## Rh4PdAl5 (P4/mmm), neutral Pd vacancy, 40-atom cell
r2SCAN+SOC results
density of states within about 0.4 eV of the Fermi level: 0.282 states/eV per atom

## Nb3In (Pm-3n), Au substituting for In, 6.25% Au
r2SCAN results
lattice constant a: 5.301 Å
mean distance from the doped site to its 12 nearest neighbours: 2.935 Å
change in volume per atom: -0.468 %

## Ga2La5 (#15), (001) surface plane, 4.3 Å thick
HSE06 results
remark: doubtful: it includes the strain energy of another functional's geometry
surface energy: 0.92 J/m2

## Zn4Pd2Pt3 (#164), neutral Zn-site vacancy (next to 3 Pd, 4 Pt and 1 Zn), 36-atom supercell
r2SCAN results
mean outward shift of the defect site's first shell of neighbours: -0.190 Å
largest shift of a host atom: 1.289 Å